Within HSE12, a thin (110)-oriented layer of In<sub>2</sub>Cs<sub>2</sub>As<sub>2</sub>S (≈12-Å-thick layer with the outermost Cs substituted by Tl, indices in the ordered crystal's lattice basis) is found to have a computed lowest direct bandgap of 2.186 eV.
Within hybrid DFT (HSE06), the (11-20) surface of YScAu<sub>2</sub>Ge<sub>2</sub> (yttrium scandium gold germanide) in P3m1 (t<sub>film</sub> = 8.7 Å) is found to have a computed lowest direct bandgap of 0.397 eV.